Computed values

At the RPBE level, an ordered alloy with Pb on 1 of 16 Ge sites in Ge in Fd-3m (neutral Ge15Pb cell of symmetry F-43m, in shear on (111) along [11-2], other stresses relaxed) shows a true shear stress (at 21% shear strain) of 3.95 GPa, a true shear stress (at 24.5% shear strain) of 3.97 GPa, a true shear stress (at 28% shear strain) of 3.98 GPa, a true shear stress (at 31.5% shear strain) of 3.95 GPa and a true shear stress (at 35% shear strain) of 3.75 GPa. According to PBEsol, Ti2N in P42/mnm (anti-rutile-type structure, in shear on (010) along [001], other stresses relaxed) has a true shear stress (at 18.4% shear strain) of 21.1 GPa, a true shear stress (at 18.8% shear strain) of 20.9 GPa, a true shear stress (at 19.2% shear strain) of 19.9 GPa and a true shear stress (at 21% shear strain) of 19.5 GPa. According to r2SCAN, Ru in Fm-3m, #225 (constant hydrostatic P = −2 GPa, (111)[11-2] shear, other σij relaxed, stress and strain referenced to the state under P alone) has a true shear stress (at 1.4% shear strain) of 2.08 GPa, a true shear stress (at 3.5% shear strain) of 5.09 GPa and a true shear stress (at 7% shear strain) of 10.3 GPa. According to PBEsol, AlAs in F-43m, #216 (constant hydrostatic P = −2 GPa, (111)[11-2] shear, other σij relaxed, stress and strain referenced to the state under P alone) has a true shear stress (at 1.4% shear strain) of 0.44 GPa, a true shear stress (at 3.5% shear strain) of 1.06 GPa, a true shear stress (at 7% shear strain) of 1.98 GPa, a true shear stress (at 10.5% shear strain) of 2.77 GPa, a true shear stress (at 14% shear strain) of 3.43 GPa and a true shear stress (at 17.5% shear strain) of 3.97 GPa.